DFT results

Calculations on a (001)-oriented surface of lead cadmium sulfide (Pb2CdS3) [Cmcm, #63] (film 11.7 angstroms in thickness) with MS1 yield an ionization potential (IP) of 4.58 eV. Calculations on hafnium zirconium titanium nitride (Hf2ZrTiN4) [P3m1, #156] with r2SCAN meta-GGA yield a heat of formation of -1.83 eV per atom. Calculations on Nb_V in SrVSi2O7 [P21/m, #11] (1/4 substitution) with CAM-B3LYP yield a maximum spin magnetic moment on a single atom of 0.790 μ_B. With WC, we obtain for a (0001)-oriented surface of Co-Al compound Co3Al4 [R-3m, #166] (film 6.4 angstroms in thickness) an electronic density of states near the Fermi level (within about 0.2 eV) of 0.659 states/eV per atom. With DFT (PBEsol), we obtain for a (010)-oriented surface of rubidium magnesium zinc selenide (Rb2MgZn2Se4) [C2/m, #12] (film 4.0 angstroms in thickness) a CBM depth below vacuum of 2.75 eV. With N12, we obtain for Hg_Ga (14-fold site) in Ir-Pt-Ga compound Ir3PtGa4 [P4/mmm, #123] (1/16 substitution) an electronic density of states near the Fermi level (within about 0.4 eV) of 0.283 states/eV per atom. With DFT-LDA, we obtain for a neutral S vacancy (next to 3 W) in WMo3S4Te4 [P-6m2] (48-atom cell, from the pure elements) (remark: doubtful: it includes the strain energy of another functional's geometry) an E_f of 4.63 eV. Calculations on the Zr-Co-Ni-Sn compound ZrCoNiSn [F-43m, #216] with MACE-MPA-0 (machine-learned potential) yield a VRH shear modulus G of 45.02 GPa, a VRH-averaged elastic modulus E of 123.1 GPa, an elastic modulus C11 of 182.3 GPa, an elastic modulus C12 of 141.0 GPa, an elastic modulus C44 of 75.26 GPa and an isotropic Poisson ratio (VRH) of 0.367. Calculations on a (11-20)-oriented surface of Mn-Fe-Co compound Mn3Fe3Co [R3m, #160] (film 4.9 angstroms in thickness) with DFT (PBEsol) (remark: not the ground state; doubtful) yield an electronic density of states near the Fermi level (within about 0.2 eV) of 1.270 states/eV per atom, a spin polarization ratio near the Fermi energy of -6.56 % and a maximum spin magnetic moment on a single atom of 2.866 μ_B. Calculations on the Co-Pt-Cu compound CoPtCu2 [P4mm, #99] with EAM (force field) yield a VRH shear modulus G of 50.80 GPa, a VRH-averaged elastic modulus E of 136.9 GPa, an elastic modulus C11 of 223.9 GPa, an elastic modulus C12 of 91.98 GPa, an elastic modulus C13 of 134.2 GPa and an elastic modulus C33 of 179.0 GPa. Calculations on a (010)-oriented surface of vanadium carbide (V3C2) [Cmcm, #63] (film 18.6 angstroms in thickness) with r2SCAN+rVV10 yield a work function φ of 4.77 eV. Calculations on a (100)-oriented surface of V-Mo compound V10Mo [C2/m, #12] (film 10.6 angstroms in thickness) with r2SCAN meta-GGA yield an E_surf of 2.90 J/m^2. With r2SCAN meta-GGA, we obtain for Ti_Rh in actinium rhodium hydride (AcRhH6) [R-3m, #166] (1/4 substitution) a net magnetic moment of the simulation cell (spin only) of 1 μ_B and a maximum spin magnetic moment on a single atom of 0.541 μ_B. With r2SCAN+D4, we obtain for a (110)-oriented surface of Li2BrI [I-42d, #122] (film 4.3 angstroms in thickness) a CBM depth below vacuum of 1.67 eV. With r2SCAN meta-GGA, we obtain for a (010)-oriented surface of hafnium manganese oxide (HfMnO4) [P2/c, #13] (film 10.3 angstroms in thickness) (remark: not the ground state) a net spin moment of 0.50 μB per atom. With r2SCAN meta-GGA, we obtain for NaFeO6I [P312, #149] (remark: doubtful) an electron effective mass of 4.12 m_e. Calculations on ScGaAlInN4 [Pm, #6] with RPA@r2SCAN yield a heat of formation of -0.91 eV per atom. Calculations on Ag2CuPS4 [I-4, #82] with DFT (PBEsol) yield a cell volume per atom of 19.4 Å^3/atom. With DFT-LDA, we obtain for the (010) surface of Ni5Si2 [Cccm] (11.0 Å film) (remark: doubtful: it includes the strain energy of another functional's geometry) an E_surf of 2.66 J/m^2. Calculations on zirconium hafnium molybdenum carbide (Zr2HfMoC4) [P2/m, #10] with r2SCAN meta-GGA yield an electronic density of states near the Fermi level (within about 0.4 eV) of 0.337 states/eV per atom. Calculations on MnAgZn [P4/nmm] with PBEsol+DMFT yield a theoretical E_g of 0.00 eV. With HSE06 hybrid DFT, we obtain for Zn_Au in rubidium potassium gold arsenide (RbKAuAs) [Ama2, #40] (1/8 substitution) (remark: doubtful: the k-mesh, or the interpolation on it, may be too coarse) a theoretical maximum bandgap in the neighbourhood of the Fermi energy of 1.147 eV, a net magnetic moment of the simulation cell (spin only) of 1 μ_B and a maximum spin magnetic moment on a single atom of 0.039 μ_B. Calculations on a (001)-oriented film of La-Rh-Al compound LaRhAl2 (thickness ≈ 11 Å, indices referred to the ordered cell, Sn substituted for the outermost Al) with DFT-LDA yield a theoretical E_g of 0.00 eV. Calculations on Bi substituting for Sb in Cu3SbS4 [Pmn21] (1 in 4) with r2SCAN+SOC (remark: doubtful: it includes the strain energy of another functional's geometry) yield a substitution energy of 0.28 eV.